Computed values

## Na3SbTe3 (space group P213, No. 198)
r2SCAN+rVV10 results
net magnetization: 0.0 μB/atom

## B2 TmAu
DFT (r2SCAN) results
remark: 4f moments left out
net magnetization: 0.0 μB/atom

## HgAl2Se2 (space group R-3m, No. 166)
vdW-DF3-opt2 results
net magnetization: 0.0 μB/atom

## Ag8In8AsTe15 (space group C2, No. 5)
HSEsol results
net magnetization: 0.0 μB/atom

## Y6OsO12 (space group R-3, No. 148)
DFT (r2SCAN) results
remark: the magnetic order is undecided
net magnetization: 0.0 μB/atom

## Ge5Te4Se (space group Imm2, No. 44)
r2SCAN+rVV10 results
net magnetization: 0.0 μB/atom

## Cd4ZnTe5 (space group R3m, No. 160)
r2SCAN+rVV10 results
net magnetization: 0.0 μB/atom

## antiperovskite Ca3SnO
r2SCANh results
net magnetization: 0.0 μB/atom

## Mn2VGe (space group Fm-3m, No. 225)
DFT (r2SCAN) results
net magnetization: 1.2 μB/atom

## Ni4Cu5 (space group P-3m1, No. 164)
r2SCAN+rVV10 results
remark: the magnetic order is undecided
net magnetization: 0.0 μB/atom

## Mg2ZrO4 (space group Pbam, No. 55)
DFT (r2SCAN) results
net magnetization: 0.0 μB/atom

## Ni6ZnGa8 (space group Pm-3m, No. 221)
DFT (r2SCAN) results
net magnetization: 0.0 μB/atom

## Ge2Te3 (space group R-3m, No. 166)
r2SCAN+D4 results
net magnetization: 0.0 μB/atom

## B32PN31 (space group Imm2)
HSE06+D3 results
net magnetization: 0.0 μB/atom

## NbWS4 (space group Pmmn, No. 59)
r2SCAN+D4 results
net magnetization: 0.0 μB/atom

## Sr5Si2P6 (space group Pbam, No. 55)
DFT (r2SCAN) results
net magnetization: 0.0 μB/atom

## Cu2InGaSe4 (space group I-4, No. 82)
hybrid DFT (HSE06) results
net magnetization: 0.0 μB/atom

## Y4MgAg3 (space group Pmmm, No. 47)
DFT (r2SCAN) results
net magnetization: 0.0 μB/atom

## La3Hg (space group Pm-3m, No. 221)
DFT (r2SCAN) results
net magnetization: 0.0 μB/atom

## HfGe (space group Immm, No. 71)
DFT (r2SCAN) results
net magnetization: 0.0 μB/atom

## Ni2GeO4 (space group Fd-3m)
r2SCAN+U results
net magnetization: 0.0 μB/atom

## Sr3Pd2Au3 (space group Cmcm, No. 63)
DFT (r2SCAN) results
net magnetization: 0.0 μB/atom

## CaGdTh(PO4)3 (space group P1, No. 1)
DFT (r2SCAN) results
remark: the magnetic order is undecided
net magnetization: 0.4 μB/atom

## In2TeS (space group P-6m2, No. 187)
r2SCAN+rVV10 results
net magnetization: 0.0 μB/atom

## Cs3As2Cl9 (space group Pnma)
r2SCAN+rVV10 results
net magnetization: 0.0 μB/atom

## KNaSmTaO5 (space group P4/nmm, No. 129)
DFT (r2SCAN) results
remark: 4f moments left out
net magnetization: 0.0 μB/atom

## Ag2HgSnSeS3 (space group P1, No. 1)
r2SCAN+rVV10 results
net magnetization: 0.0 μB/atom

## Cu2In2Te3S (space group C2)
HSE06+D3 results
net magnetization: 0.0 μB/atom

## LiTi5Sb3 (space group P63/mcm, No. 193)
r2SCAN+rVV10 results
net magnetization: 0.1 μB/atom

## SnGe2As3 (space group P-3m1, No. 164)
r2SCAN+rVV10 results
net magnetization: 0.0 μB/atom

## SnTe5 (space group P-3m1, No. 164)
r2SCAN+rVV10 results
net magnetization: 0.0 μB/atom

## zinc-blende InP (space group F-43m)
r2SCAN+rVV10 results
net magnetization: 0.0 μB/atom